DFT results

Compound & Space group & System & Theory & CBM effective mass [m_0] \\
\hline
Cs3TaNb2O9 & Cm & on the lattice of Rb3TaNb2O9 & DFT-LDA & 0.53 \\
Pt$_{3}$HgO$_{6}$ & Cmmm, no. 65 & - & r²SCAN & 5.69 \\
Sr$_{2}$TiSnO$_{6}$ & I4/m, no. 87 & - & GGA-PBE & 0.60 \\
SrAl$_{2}$ZrO$_{6}$ & I$\bar{4}$2m, no. 121 & - & GGA-PBEsol & 1.33 \\